We ran PBE+D3 on C6N2S2Cl8 (P-1, No. 2) and found that its E_f is 0.0 eV/atom.